InAlS2 in P3m1 was studied in optB86b-vdW, where its total magnetic moment per atom equals 0.00 μB per atom. CoNi2P2S2Zn2 in R3m was studied in r2SCAN+rVV10 (remark: the magnetic order is undecided), where its total magnetic moment per atom equals 0.11 μB per atom.